Calculations on PbSrHf2O6 in #99 with r²SCAN (remark: doubtful) yield an orientationally averaged effective hole mass (harmonic average) of 1.664 m_0.
With GGA-PBEsol, we obtain for ordered Ga0.75Al0.25P in #156 (+1% uniaxial strain along [0001]) an orientationally averaged effective hole mass (harmonic average) of 0.281 m_0, an E(ε) − E(0) of 1.007 meV per atom and a uniaxial stress (tension positive) of 1.698 GPa.